1. clean Si-Co-Si trilayer-terminated CoSi2(111), surface Co atom (bonded to 7 Si, and to O of the adsorbate; 0.5 Å below the adsorbate-free surface's top heavy atom) beside reacted CF3COOH (split into OH (on Co and Si) and C2F3O (on Co and Si)), adsorbate coverage of 0.91 per nm²: PBEsol ΔSCF on r2SCAN+rVV10 geometries (remark: its lab check passed, but had no case like this; other products may be lower) ΔBE(Co 2p3/2) vs. the substrate peak -0.31 eV
2. pristine Co(0001), surface Co atom (bonded to 9 Co, and to C of the adsorbate; 0.2 Å above the adsorbate-free surface's top heavy atom; one of 2 alike) beside reacted W(CO)6 (split into C5O5W (on Co) and CO (on Co)), adsorbate coverage of 1.19 per nm²: r2SCAN ΔSCF on r2SCAN+rVV10 geometries (remark: its lab check passed, but had no case like this; other products may be lower; about the mean of a spin-split line) ΔBE(Co 2p3/2) vs. the substrate peak -0.21 eV, Co 2p3/2 initial-state shift vs. the substrate line -0.21 eV, final-state term of ΔE_B(Co 2p3/2) relative to the substrate peak 0.00 eV